First-principles data

Crystal, Symmetry, Case, Theory, Remark, Direction-averaged optical dielectric constant, "n_avg (long-wavelength limit, mean over directions)"
YAgSSe, #35, "+2.25% uniaxial deformation along [010], cell otherwise fixed", PBEsol, doubtful, 8.990, 2.998
CdAlNO, #26, -, AM05, -, 5.205, 2.281
Mg2CdZnO4, #121, "ε_biax = +2.4% in the (001) plane, all other strains zero", PBEsol, doubtful, 4.296, 2.073
RbTaSI2Cl2, C2, -, PBEsol, -, 4.572, 2.138
CsRbLi2I4, #44, (100) in-plane biaxial strain of +1%, r²SCAN, -, 2.895, 1.702
KNa2TlBrCl3, Pm, -, PBEsol, -, 3.128, 1.769
SrAgO2, #12, uniaxial [001] strain of -1.2%, r²SCAN, doubtful, 9.158, 3.026
MgGe2O5, Cmcm, -, PBEsol, -, 3.870, 1.967